Crystal; Case; Functional; Remark; Result
a-InGaZnO4 (cooling rate 3 K/ps); random atom, pristine; HSE06 ΔSCF on r2SCAN geometries; "not checked against measurements; a learned potential made the glass"; "ΔE_B(O 1s) relative to the O average in the defect-free film (mean of the 5 sites coordinated to 2 In, 1 Ga and 1 Zn) -0.12 eV; O 1s core-level binding energy shift relative to the O average in the defect-free film, averaged over the 3 sites bonded to 2 In and 2 Zn -0.42 eV; O 1s core-level binding energy shift relative to the O average in the defect-free film, averaged over the 3 sites bonded to 3 In and 1 Zn -0.19 eV"
amorphous SiO2 surface with 1.4 free OH/nm²; "etch step (*O)Si(OH)3 + H2O(g) → *OH + Si(OH)4(g) (H2O breaking the last Si-O back bond; once the site has reacted with 2 H2O), Si site with initial Si-O bond lengths of 1.61, 1.63, 1.63 and 1.63 Å, cleavage of the 1.63 Å bond, 1.45 nm² surface cell"; transition-state theory on HSE06-D3(BJ)//r2SCAN+rVV10; "r2SCAN+rVV10 missed its lab check on barriers; one patch of a glass that a learned potential made; one site of one small amorphous model; the reference surface relaxed to a lower form; the surface is metastable, as it has a lower form"; "log10(r/s⁻¹) for barrier crossing per vacant site from the gas at 1 Torr and 25 °C -14.5; log10(r/s⁻¹) for barrier crossing per vacant site from the gas at 1 Torr and 250 °C -7.7; log10(r/s⁻¹) for barrier crossing per vacant site from the gas at 1 Torr and 600 °C -3.9; log₁₀ of the surface reaction rate constant k (s⁻¹) from the adsorbed state at 25 °C -14.3; log₁₀ of the surface reaction rate constant k (s⁻¹) from the adsorbed state at 250 °C -3.1; log₁₀ of the surface reaction rate constant k (s⁻¹) from the adsorbed state at 600 °C 2.8"